Simulation summary

Task: estimate the r²SCAN result for the (212) facet of Ir2Co13 (P-1, no. 2) (Ir2Co13-terminated, with Ir2Co13 beneath).
Answer: work function Φ 5.1 eV

Task: estimate the r²SCAN result for the (100) facet of CuHfGe (Pnma, no. 62) (Hf-terminated, with Cu beneath).
Answer: work function Φ 3.1 eV

Task: estimate the r²SCAN result for the (10-11) facet of TaInSe2 (P-6m2, no. 187) (terminated by a half-occupied layer of Se, with In beneath).
Answer: work function Φ 4.7 eV

Task: estimate the r²SCAN result for the (10-1) facet of Pt2PbO4 (P-1, no. 2) (Pb-terminated, with O beneath).
Answer: work function Φ 4.6 eV

Task: estimate the r²SCAN result for the (001) facet of Fe2NdSi2 (I4/mmm, no. 139) (Si-terminated, with 2 Fe beneath).
Answer: work function Φ 4.5 eV

Task: estimate the r²SCAN result for the (110) facet of SnNi4U (F-43m, no. 216) (UNi2Sn-terminated, with 2 Ni beneath).
Answer: work function Φ 3.8 eV

Task: estimate the r²SCAN result for the (103) surface of LaMgPdGe2 (I-4m2) (ending in Pd over Ge).
Answer: work function Φ 3.9 eV

Q: What does r²SCAN give for the (101) facet of GaTi5Sb2 (I4/mcm, no. 140) (Ti-terminated, with Sb beneath)?
A: The work function Φ is 3.8 eV.

Task: estimate the r²SCAN result for the (11-21) facet of Fe2Si (P-62m, no. 189) (FeSi-terminated, with 3 Fe beneath).
Answer: work function Φ 4.7 eV

Q: What does r²SCAN give for the (10-11) surface of Nb2Be17 (R-3m) (ending in Be over 4 Be)?
A: The work function Φ is 4.7 eV.

Q: What does r2SCAN+rVV10 give for the (10-13) facet of Fe2La2I (P63/mmc, no. 194) (I-terminated, with LaFe beneath)?
A: The work function Φ is 2.9 eV.

Task: estimate the r²SCAN result for the (01-12) facet of shandite-type Sn2Rh3S2 (RhSn2-terminated, with S beneath).
Answer: work function Φ 4.3 eV